Computed values

| Crystal | Symmetry | System | Theory | Result |
|---|---|---|---|---|
| tetragonal In$_2$PAs | P$\bar{4}$m2, no. 115 | +1.5% uniaxial strain along [001] | LDA | elastic strain energy 1.042 meV per atom; tension-positive uniaxial stress 0.841 GPa |
| hexagonal CaFCl | P6$_3$/mmc, no. 194 | - | PBE | a 3.925 Å; unit-cell edge length c 8.406 Å; density ρ 2.799 g cm⁻³; mean nearest-neighbour (NN) spacing 2.541 Å; shortest F–neighbor distance in the first coordination shell 2.266 Å; maximum first-shell bond length around fluorine 2.266 Å |